{"compound": "hexagonal zinc monoxide", "space_group": "#186", "method": "HISS", "calculated electronic band gap at the HISS level [eV]": 3.35, "calculated HISS minimum direct gap minus fundamental gap [eV]": 0.00, "experiment": "ZnO (phase not stated): band gap = 3.37 eV (direct, bulk, approximate)"}
{"compound": "Zn2GeSe4", "space_group": "I-42m", "method": "HISS", "calculated electronic band gap at the HISS level [eV]": 2.93, "calculated HISS minimum direct gap minus fundamental gap [eV]": 0.00}